Simulation summary

We ran PBEsol + Kubo-Greenwood on random substitution of copper by cobalt in Cu (Fm3̄m) (defect-to-lattice-site ratio 12.0:100, initial spin moments aligned parallel, no thermal displacements, directional average) (remark: functionals differ widely on it; from only two cells) and found that its residual electrical resistivity of the up-spin subband alone (initial moments taken as spin up) is 7.6 μΩ cm and its ρ_0↓ (↓ = spin antiparallel to the starting moments) is 240 μΩ cm.
When a-Co₃₅Al₆₅ (liquid-quenched, ferromagnetic initialisation, clamped nuclei) is calculated with PBEsol + Kubo-Greenwood (remark: this method missed its lab check on glasses; a learned potential made the glass), the residual resistivity of one spin channel alone, spin parallel to the starting moments is 400 μΩ cm and the residual resistivity of the antiparallel spin channel taken alone is 400 μΩ cm.
When a-Co₅₀Ta₅₀ (liquid-quenched, ferromagnetic initialisation, clamped nuclei) is calculated with LDA + Kubo-Greenwood on PBEsol geometries (remark: the same calculation in PBEsol missed its lab check on glasses; a learned potential made the glass), the residual resistivity of one spin channel alone, spin parallel to the starting moments is 280 μΩ cm and the residual resistivity of the antiparallel spin channel taken alone is 280 μΩ cm.